First-principles data

Formula  Space group  System  Method  Shortest F-Ir interatomic distance [Å]  Distance from F to the nearest ideal Ir lattice site (vacant) [Å]
Ir  Fm3̄m, cubic  one fluorine atom captured by a single vacancy, fluorine with 9 Ir in its first coordination shell  DFT (r2SCAN)  2.28  0.65